Formula & Space group & System & Functional & G_VRH [GPa] & Hill Young's modulus EH [GPa] & Elastic constant C11 [GPa] & Elastic constant C12 [GPa] & Elastic constant C13 [GPa] & Elastic constant C33 [GPa] \\
\hline
K2InBiI6 & R3, #146 & - & MACE-MPA-0 (machine-learned potential) & 4.01 & 10.86 & 19.90 & 11.06 & 10.80 & 12.58 \\
Ti3Ru4Ni2Al3 & P-3m1, #164 & ordered P-3m1 structure with 67% unlike-atom pairs & PET-OMat-S (machine-learned potential) & 97.38 & 250.2 & 328.7 & 129.1 & 121.7 & 340.0 \\